We ran Boltzmann transport at a constant relaxation time (r²SCAN's bands fitted to HSE06's, with spin-orbit coupling) on LuBi in P-6m2 and found that its complexity factor with 10²⁰ holes per cm³ at 600 K is 11.0.

When Al$_2$Ru in I4/mmm, #139 is calculated with Boltzmann transport at a constant relaxation time (r²SCAN's bands fitted to HSE06's, with spin-orbit coupling), the complexity factor with 10²⁰ holes per cm³ at 600 K is 4.8.

When hexagonal tungsten disilicide is calculated with Boltzmann transport at a constant relaxation time (r²SCAN's bands fitted to HSE06's, with spin-orbit coupling), the complexity factor with 10²⁰ holes per cm³ at 600 K is 3.1.